Computed values

With Boltzmann equation in the hybrid HSE06, we obtain for Sb2TeO8 (space group P2_1/c) (temperature: 300) a mean phonon thermal conductivity at 300 K from Boltzmann transport with the HSE06 hybrid functional of 18.81 W/m-K, a phonon thermal conductivity κ_ph at 300 K in the direction of poorest heat conduction, calculated with HSE06 of 13.5 W/m-K, a κ_L,max/κ_L,min at 300 K (HSE06, BTE) of 1.82, a mean relative phonon linewidth at 300 K (BTE, HSE06) of 1.05 % and a relative coherence contribution to the lattice thermal conductivity at 300 K (BTE, HSE06) of 2.06 %.
With r²SCAN+rVV10, we obtain for the (111) surface of FeTe2 (space group Pa-3) a surface formation energy of 0.7 J m⁻².
Calculations on Lu3Sc4MgIr8 (space group P4/mmm) with r²SCAN yield an incompressibility of 169 GPa.
With PBEsol, we obtain for Tl2Bi (space group P-3m1) a net magnetization of 0.0 μB/atom.
With r²SCAN, we obtain for Co4Al2O9 (space group P-3c1) a theoretical density of 5.68 g/cm³, an energy relative to competing phases of 20 meV atom⁻¹ and an atomisation energy per atom of 5.41 eV atom⁻¹.
With r²SCAN, we obtain for PtBe4Al (space group F-43m) a phonon-limited resistivity at 300 K along the most conductive direction (r2SCAN) of 16.33 uOhm cm, a resistivity ratio of the least conductive to the most conductive direction at the r2SCAN level of 1.00, a r2SCAN electron-phonon resistivity at 77 K in the Ziman approximation of 1.92 uOhm cm, a phonon-limited (1/ρ)(dρ/dT) at T = 300 K of 0.448 % per K, a τ_Drude (300 K, r2SCAN) of 11.3 fs and a plasma energy ħω_p (r2SCAN) of 5.14 eV.
With Boltzmann equation in r²SCAN+U, we obtain for KCuO2 (space group Cmcm) (temperature: 300) a κ_l,avg (300 K, phonon BTE, r2SCAN+U) of 6.19 W/m-K, a r2SCAN+U phonon thermal conductivity at 300 K in the direction of poorest heat conduction of 2.08 W/m-K, a lattice thermal conductivity anisotropy κ_max/κ_min at 300 K (r2SCAN+U) of 6.3, a mode-averaged phonon linewidth normalized by frequency at 300 K in r2SCAN with a Hubbard U correction of 2.5 % and a κ_C/(κ_P + κ_C) at T = 300 K (r2SCAN+U phonon BTE) of 4.25 %.
Calculations on Bi2Nb3Te5 (space group I-43m) with r²SCAN+rVV10 yield a net magnetization of 0.0 μB/atom.
With r²SCAN, we obtain for Mo3FeNi2C (space group Fd-3m) a shear elastic modulus of 115 GPa and a Young's modulus of elasticity of 298 GPa.
With r²SCAN, we obtain for the (110) surface of LiUCo2B8 (space group Pmc21) a surface formation energy of 2.2 J m⁻².
Calculations on the (110) facet of Zr4O7(O2) (space group P1) with r²SCAN (remark: may be polar) yield a surface formation energy of 1.1 J m⁻².
With HSEsol, we obtain for MgCdTe2 (space group P-4m2) an ε_s of 8.